| Formula | Space group | Case | Method | Result |
|---|---|---|---|---|
| K3ZrIr2O9 | P63/mmc | - | DFT-r2SCAN | one-dimensional rms displacement of K atoms at 298 K 0.113 angstrom; one-dimensional rms displacement of Zr atoms at 298 K 0.067 angstrom; one-dimensional rms displacement of Ir atoms at 298 K 0.060 angstrom; one-dimensional rms displacement of O atoms at 298 K 0.089 angstrom |
| Li2O2 | P-62m | - | DFT-r2SCAN | NLO coefficient d_powder 0.27 pm/V; max. d_SHG (all polarizations parallel) 0.39 pm/V; nonlinear optical Miller delta δ_M 0.051 pm/V |
| PrBr3 (praseodymium tribromide) | P63/m | at a temperature of 600 K | r2SCAN+rVV10 | a-axis phonon thermal conductivity κ_ph 0.77 W/(m K); LTC along the b-axis 0.77 W/(m K); κ_L,c 1.5 W/(m K) |
| AgCuHgSiS4 | I-4 | electron carriers | HSE06+SOC | Seebeck coefficient at 900 K and a carrier concentration of 1e+18 cm⁻³ -455 μV/K; Seebeck coefficient at 900 K and a carrier concentration of 1e+19 cm⁻³ -264 μV/K; Seebeck coefficient at 900 K and a carrier concentration of 1e+20 cm⁻³ -125 μV/K |